Calculated properties

pristine tungsten (110) substrate, Cl atom (bonded to Si) of intact adsorbed Si(nPr)Cl3, 0.88 nm⁻² coverage
functional: r2SCAN+rVV10
remark: at best metastable, as a reacted form is lower
d_Cl-Si: 2.04 Å
height along the surface normal, measured from the adsorbate-free slab's topmost heavy atom: 5.6 Å